DFT-r2SCAN gives La3Ni2B2N3 (I4/mmm) a phonon energy ħω below which 50% of the resistivity ρ(77 K) arises of 18 meV.
PBEsol+SOC gives orthorhombic BaIn2Pt (Cmcm) a phonon energy ħω below which 50% of the resistivity ρ(77 K) arises of 8.5 meV.
DFT-r2SCAN gives B2 NiGa (Pm-3m) a phonon energy ħω below which 50% of the resistivity ρ(77 K) arises of 11 meV.
DFT-r2SCAN predicts that tetragonal Ge4La2RhRu3 (P-4m2) has a phonon energy ħω below which 50% of the resistivity ρ(77 K) arises of 12 meV.
DFT-r2SCAN predicts that tetragonal Ag2Au3 (I4/mmm) has a phonon energy ħω below which 50% of the resistivity ρ(77 K) arises of 9.1 meV.
DFT-r2SCAN predicts that TaW7 (P4/mmm) has a phonon energy ħω below which 50% of the resistivity ρ(77 K) arises of 20 meV.
DFT-r2SCAN predicts that tetragonal NdRhSi3 (I4mm) has a phonon energy ħω below which 50% of the resistivity ρ(77 K) arises of 15 meV.
DFT-r2SCAN gives B2 AgSc (Pm-3m) a phonon energy ħω below which 50% of the resistivity ρ(77 K) arises of 6.7 meV.
DFT-r2SCAN predicts that YNiC2 (Amm2) has a phonon energy ħω below which 50% of the resistivity ρ(77 K) arises of 10 meV.
PBEsol+SOC predicts that tetragonal AuIn2Mg4 (I4/mmm) has a phonon energy ħω below which 50% of the resistivity ρ(77 K) arises of 9.3 meV.
DFT-r2SCAN gives cubic ordered Mg0.5Zn0.5Ag (Fm-3m) a phonon energy ħω below which 50% of the resistivity ρ(77 K) arises of 8.6 meV.
PBEsol+SOC gives tetragonal AuSi3Sr (I4mm) a phonon energy ħω below which 50% of the resistivity ρ(77 K) arises of 14 meV.
DFT-r2SCAN predicts that hexagonal Hf6NiSb2 (P-62m) has a phonon energy ħω below which 50% of the resistivity ρ(77 K) arises of 11 meV.
DFT-r2SCAN predicts that C15 LuRh2 has a phonon energy ħω below which 50% of the resistivity ρ(77 K) arises of 12 meV.
DFT-r2SCAN gives Ca3Ag2Al7 (R-3m) a phonon energy ħω below which 50% of the resistivity ρ(77 K) arises of 18 meV.
DFT-r2SCAN gives trigonal As2SSc3 (P-3m1) a phonon energy ħω below which 50% of the resistivity ρ(77 K) arises of 22 meV.
DFT-r2SCAN predicts that orthorhombic La3Sn7 (Cmmm) has a phonon energy ħω below which 50% of the resistivity ρ(77 K) arises of 3.1 meV.
DFT-r2SCAN predicts that orthorhombic GaPY2 (Cmcm) has a phonon energy ħω below which 50% of the resistivity ρ(77 K) arises of 14 meV.
PBEsol+SOC predicts that TiW3 (P4/mmm) has a phonon energy ħω below which 50% of the resistivity ρ(77 K) arises of 18 meV.
DFT-r2SCAN predicts that hexagonal CuTe2Zr6 (P-62m) has a phonon energy ħω below which 50% of the resistivity ρ(77 K) arises of 16 meV.
PBEsol+SOC gives rhombohedral PtSiSn (R-3m) a phonon energy ħω below which 50% of the resistivity ρ(77 K) arises of 7.0 meV.
DFT-r2SCAN gives A15 W3Si (Pm-3n) a phonon energy ħω below which 50% of the resistivity ρ(77 K) arises of 16 meV.
PBEsol+SOC predicts that orthorhombic Au3In3Sr (Pmmn) has a phonon energy ħω below which 50% of the resistivity ρ(77 K) arises of 6.2 meV.
PBEsol+SOC predicts that rhombohedral Te2Ti (R-3m) has a phonon energy ħω below which 50% of the resistivity ρ(77 K) arises of 13 meV.
PBEsol+SOC gives AuSb2 (Pa-3) a phonon energy ħω below which 50% of the resistivity ρ(77 K) arises of 6.4 meV.
DFT-r2SCAN predicts that tetragonal Ru4Ti5Zn (P4/mmm) has a phonon energy ħω below which 50% of the resistivity ρ(77 K) arises of 23 meV.
PBEsol+SOC gives cubic Laves phase LaPt2 a phonon energy ħω below which 50% of the resistivity ρ(77 K) arises of 9.3 meV.
DFT-r2SCAN gives tetragonal Hf3Si2 (P4/mbm) a phonon energy ħω below which 50% of the resistivity ρ(77 K) arises of 14 meV.
PBEsol+SOC predicts that Ta5Mo4Mn (P4/mmm) has a phonon energy ħω below which 50% of the resistivity ρ(77 K) arises of 18 meV.
DFT-r2SCAN gives tetragonal Pd2Si (I4/mmm) a phonon energy ħω below which 50% of the resistivity ρ(77 K) arises of 12 meV.
DFT-r2SCAN predicts that tetragonal Al2ScZn (P4/mmm) has a phonon energy ħω below which 50% of the resistivity ρ(77 K) arises of 18 meV.
DFT-r2SCAN predicts that Sr3Ir4Ga4 (I-43m) has a phonon energy ħω below which 50% of the resistivity ρ(77 K) arises of 11 meV.